Simulation summary

1. AlGa6Sb7 [Imm2, #44]: MACE-MPA-0 (machine-learned potential) lowest zone-center optical phonon frequency (negative if imaginary) 35.03 cm⁻¹